Computed values

Crystal & Space group & Method & Remark & Enthalpy of mixing ΔH$_{mix}$ from the P63mc end members CsGeSb and CsPbSb [meV atom⁻¹] \\
\hline
Cs2 Ge1 Pb1 Sb2 & #8 & AM05 & doubtful: it includes the strain energy of another functional's geometry & 13.48 \\